Calculated properties

We ran LDA on monoclinic Al2InGaN4 (#6) and found that its formation energy referenced to the Pm phases of In3GaN4 and Al3GaN4 is 33.46 meV per atom.